Calculated properties

At the transition-state theory on PBEsol level, an isolated Co adatom on Cu(100) with 25% Ru in the top layer (remark: not checked against measurements; the added element's arrangement is assumed) shows a per-path rate constant for hopping in the lowest-barrier direction at 25 °C of 1.8e-07 s⁻¹, a per-path rate constant for hopping in the lowest-barrier direction at 100 °C of 0.0015 s⁻¹, a per-path rate constant for hopping in the lowest-barrier direction at 250 °C of 41 s⁻¹ and a per-path rate constant for hopping in the lowest-barrier direction at 400 °C of 12000 s⁻¹. According to PBEsol ΔSCF on HSE06 geometries, an In atom (bonded to 5 O at 2.05 to 2.32 Å; 2.2 Å from the defect's centre; 3.8 Å into the amorphous In3GaZn2O8 from the interface) at an O vacancy with added 2 H (charge +4; 2.1 Å into the amorphous In3GaZn2O8 from the interface) in a stack of a-HfO₂/a-In₃GaZn₂O₈ stack (remark: atoms' shifts narrowly missed their lab check; one small model of the interface; includes a wider rearrangement of the stack; the passivant doesn't stay bonded at the defect) has an In 3d core-level shift relative to the same atom in the defect-free structure of 1.15 eV, an initial-state part of the defect-induced In 3d BE shift (same atom, with vs. without the defect) of 1.19 eV and a final-state relaxation contribution to the In 3d BE shift vs. the same atom with no defect of -0.04 eV. At the HSE06 level, a H interstitial defect next to substitutional Sc on the Zr site (Hᵢ–Sc_Zr) in monoclinic ZrO₂ (lowest-energy configuration for each charge state) (remark: the pair may not be bound; not checked against measurements) shows an ε(-2/0) − E_v of 4.30 eV, a dε(0/-2)/dP, referenced to the VBM of 11 meV/GPa and a rate of change with pressure of E_C − E_T for the (0/-2) level of -15 meV/GPa. At the r2SCAN+rVV10 level, the etch step (*C)3Si• + Cl2(g) → (*C)3SiCl + Cl(g) (the dangling bond taking Cl from Cl2) on SiC (4H polytype, (0001) surface, each top Si singly H-terminated) (cell area 0.98 nm²) (remark: on the hexagonally stacked one of this polytype's two terraces) shows a shift in the out-of-plane dipole per cell relative to the pre-step surface (positive toward vacuum, after reaction and loss of any volatile product) of -0.08 e Å. According to LAK on r2SCAN geometries, an H atom (neighbours In at 1.80 Å (which has 4 O), In at 1.93 Å (5 O); nearest O at 2.55 and 2.72 Å) at interstitial H (charge -1; as H on metal; nearest metals In at 1.8 Å, In at 1.9 Å, Zn at 2.8 Å, Ga at 2.9 Å and Zn at 3.2 Å) in amorphous indium gallium zinc oxide with an atomic ratio of In:Ga:Zn = 5:1:3 (remark: such values missed their lab check, which had only other elements; a learned potential made the glass; usually not the lowest form at this charge) has a NQCC C_Q for ²H of 0.072 MHz and an electric field gradient asymmetry parameter of 0.18. At the r2SCAN+rVV10 level, the etch step (*N)2(*NH)SiCl + H2O(g) → (*N)2(*NH)Si(OH) + HCl(g) (H2O replacing Cl) on β-Si3N4(0001) with 6.0 NH2 and 6.0 NH per nm² (1.50 nm² cell) (remark: the saddle may be that of another motion; so low a frequency is only rough) shows a TS imaginary frequency (lower bound) of 84 cm^-1. According to BEEF-vdW on rescaled rev-vdW-DF2 geometries, outward diffusion of N at the Mo/Si-terminated tetragonal MoSi2(110) surface (the most weakly bound atom of an adsorbed layer of 9.3 N atoms/nm² (5 per cell), with the others left on the surface, from its most stable site up to 2.15 Å deep to that on the surface) (remark: not checked against measurements; the layer reconstructs the surface, and other reconstructions may be lower; a whole plane shifted sideways, so it may depend on the slab's size) has an overall activation barrier E_a (not ZPE-corrected) of 1.89 eV. According to r2SCAN+rVV10, the etch step (*C)2CF2 + H(g) → (*C)CHF2 + *C• (H• breaking the C-C back bond; once the site has reacted with 1 F2) on dimerized diamond(100)-(2×1) surface with a full monolayer of F, one per dimer atom (1.01 nm² supercell) has a Bader charge of the reacting H atom at the transition state of 0.16 e. According to r2SCAN+rVV10, the reaction Si-O + H2 → Si-H + H-O of one molecule with one Si-O bond in amorphous La2Si2O7 (at one 1.64 Å bond picked for a low product, with the attacked Si bonded to 4 O, and the leaving O to 1 Si and 2 La at angles of 96° and 108° to the bond) (remark: a learned potential made the glass; other bonds change too; the highest of 3 saddles; a higher saddle may lie on the way) has a zero-point energy (ZPE) contribution to the transition state energy, referenced to the isolated molecule and the empty glass of 0.11 eV. According to G0W0@ωB97X-D3(BJ)//ωB97X-D3(BJ), gaseous SbMe2Ph (name: dimethyl(phenyl)antimony) (remark: not checked against measurements) has a binding energy of occupied level 14, counted from the highest, with levels of like energy grouped of 19.4 eV, a binding energy of occupied level 15, counted from the highest, with levels of like energy grouped of 21.9 eV, a binding energy of occupied level 16, counted from the highest, with levels of like energy grouped of 22.5 eV, a binding energy of occupied level 17, counted from the highest, with levels of like energy grouped of 23.4 eV and a binding energy of occupied level 18, counted from the highest, with levels of like energy grouped of 26.2 eV. According to HSE06, the O interstitial near the interface between HfO₂/SiO₂ and Si₀.₅Ge₀.₅(001) strained to Si (0.1 Å deep in a-SiO₂ from interface 1 (top (001) surface of Si₀.₅Ge₀.₅), bonded to 2 Si at q = 0, to 2 Si at q = -2) (remark: one site in one model; one charge is only metastable; the defect moves or rebonds away from this site; not converged with the cell's size; this method missed its lab check; includes rebonding) has a Franck–Condon (vertical) charge transition level, -1 → 0, above the Si₀.₅Ge₀.₅ valence band edge of 0.42 eV, a Franck-Condon relaxation energy in charge state 0 after the vertical transition from -1 of 1.45 eV and a ΔQ (0/-1) of 19.8 amu^½ Å. At the rev-vdW-DF2 level, RhCl(CO) adsorbed on Rh(211) precovered with 15.0 O per nm² (1.07 nm² cell) (remark: this method missed its lab check on clean surfaces; the surface itself rearranges; the layer rearranges into a higher form than its reference, and a lower one may exist; the search may have missed a lower arrangement of the layer; it binds differently on the clean surface) shows a change in adsorbate binding energy from the clean surface (positive = weakened, negative = strengthened) of 1.71 eV. According to harmonic transition-state theory on r2SCAN+rVV10//rev-vdW-DF2, Co(CO)₃(NO)* → Co(CO)₂(NO)* + CO* on the Co/Si-terminated CoSi(100) surface with 20.5 preadsorbed Co atoms/nm² (supercell area of 1.17 nm²) (remark: the same calculation in rev-vdW-DF2 missed its lab check on clean surfaces' barriers; the energy of spin polarization is rev-vdW-DF2's; an adsorbed state may be short-lived; it may split as it lands; the slab's lower magnetic state isn't used; may be too fast, as any rise to the separated fragments isn't counted) has a base-10 logarithm of the forward reaction rate constant in s⁻¹ at 200 °C of 13.0, a base-10 logarithm of the forward reaction rate constant in s⁻¹ at 300 °C of 13.1 and a base-10 logarithm of the forward reaction rate constant in s⁻¹ at 400 °C of 13.1. At the harmonic transition-state theory on optB88-vdW//rev-vdW-DF2 level, the reaction CH3* → CH2* + H* on Si-terminated CoSi2(111) precovered with 5.4 CH3 per nm² (supercell area of 1.12 nm²) (remark: the same calculation in rev-vdW-DF2 missed its lab check on clean surfaces' barriers; the surface itself rearranges; counts from the reactant's rearranged layer) shows a common logarithm of the rate constant of the back reaction in s⁻¹ per site, at 300 °C and unit coverages of 7.6. At the r2SCAN level, substitutional Rh on the Mg site (Rh_Mg) in sellaite (MgF₂) (remark: the spin is unsure) shows a number of unpaired electrons per defect of charge +2 of 1, a number of unpaired electrons per defect of charge +1 of 0.0, a number of unpaired electrons per defect of charge 0 of 1, a number of unpaired electrons per defect of charge -1 of 2, a local magnetic moment on the Rh atom in charge state +2, within its PAW sphere of 0.76 μB and a local magnetic moment on the Rh atom in charge state 0, within its PAW sphere of 0.89 μB. According to binary-encounter-Bethe (BEB) theory on G0W0 levels//ωB97X-D3(BJ), gaseous CF3OCH3 (name: methyl trifluoromethyl ether) (remark: not checked against measurements) has a Maxwellian EII rate coefficient at kT_e = 2 eV of 3.3e-17 m³/s, a Maxwellian EII rate coefficient at kT_e = 3 eV of 4.8e-16 m³/s, a Maxwellian EII rate coefficient at kT_e = 5 eV of 5.1e-15 m³/s and a Maxwellian EII rate coefficient at kT_e = 10 eV of 3.9e-14 m³/s. At the r2SCAN level, vacancy-mediated migration of Ti in TaN (space group P-62m, No. 189) (substitutional on the Ta site, paired with V_Ta) (remark: not checked against measurements; may not be converged with the cell's size) shows a solute–vacancy binding energy (positive = attractive) of -0.22 eV. According to HISS, the Si dangling bond backed by N_2O, with added F, in the interface region of Si₂N₂O on a Si(001) substrate (z = 3.5 Å into amorphous Si₂N₂O, with z = 0 at interface 1) (remark: one site in one model; shallow levels aren't counted; a lower structure may be missing) has a most stable charge state over the full Si bandgap of 0.00 e. According to RPBE//r2SCAN+rVV10, the etch step *InCl2 + Cl2(g) → *InCl2-Cl + Cl (on 1 As) (Cl2 splitting its Cl-Cl bond; once the site has reacted with 2 Cl2) on bare InAs(110) (1.57 nm² cell) (remark: not checked against measurements) has a pre-reaction adsorption energy, negative for a bound state of -0.14 eV and an energy of reaction ΔE_r for the same dissociation to the most energetically favorable product found (referenced to separated reactants, bonding not necessarily as written) of -1.68 eV. At the binary-encounter-Bethe (BEB) theory on G0W0 levels//ωB97X-D3(BJ) level, gaseous GaBr3(PMe3) (name: tribromo(trimethylphosphine)gallium) (remark: not checked against measurements) shows an electron energy at the peak of the ionisation cross section of 64 eV. At the r2SCAN+rVV10 level, the etch step (*O)SiF3 + *Si-F → *O-*Si + SiF4(g), where the two that stay were already bonded before the step (SiF4 leaving, with a neighbour's F; once the site has reacted with 1 HF) on amorphous SiO2 with 4.1 F per nm² (at the Si that starts bonded to F at 1.56, F at 1.57, F at 1.57 and O at 1.61 Å, whose 1.61 Å bond breaks, 1.45 nm² cell) (remark: one edge is a state of the slab's back; one patch of a glass that a learned potential made; one site of one small amorphous model; the surface is metastable, as it has a lower form) shows a pre-reaction highest occupied energy level of the slab with respect to vacuum of -8.87 eV, an E_LUMO − E_vac of the slab before reaction of -2.41 eV, a slab HOMO energy vs. vacuum after reaction, with any gas-phase product removed of -8.30 eV and a position of the slab's lowest empty electronic level after the step and loss of any gaseous product (vacuum level set to zero) of -2.91 eV. At the r2SCAN level, Sn_Zn point defect close to the interface of amorphous Al₂O₃ on amorphous InGaZn₄O₇ (z = 0.3 Å into a-Al₂O₃ (z = 0 at interface 2), bonding neighbors: 3 O) (remark: one site in one model; a metastable level in HSE06; the same calculation in HSE06 missed its lab check) shows an E(+2/+1) − E_V, with E_V of amorphous InGaZn₄O₇ of 1.13 eV and an E(+1/0) − E_V, with E_V of amorphous InGaZn₄O₇ of 0.89 eV. According to HSE06 at r2SCAN's lattice, a N-site vacancy next to substitutional C on the N site (V_N–C_N) in wurtzite AlN (space group P6₃mc, No. 186) (charge +3, Cs symmetry, atom: the defect's C, with 4 Al as neighbours) has an ω_E (stiffest axis, all other atoms clamped) of 790 cm^-1. At the r2SCAN level, an O atom (bonded to 2 Ga and 1 Zn; 3.49 Å from the defect) at interstitial H (charge -1; as a hydroxyl; nearest metals Ga at 2.5 Å, Zn at 2.5 Å, Zn at 2.5 Å, Ga at 3.0 Å and Ga at 3.0 Å) in amorphous Ga-Zn mixed oxide with a molar Ga-to-Zn ratio of 2:1 (remark: not checked against measurements; a learned potential made the glass; metals trap two of the electrons; includes a lasting rearrangement of the glass; without the cell's charged background, about 0.2 eV higher per unit of positive charge; with the core hole its sign may differ) shows an initial-state O 1s core-level shift (CLS) from the mean O binding energy in the defect-free film of -0.03 eV and an initial-state ΔBE(O 1s) vs. the same atom without the defect of -0.26 eV.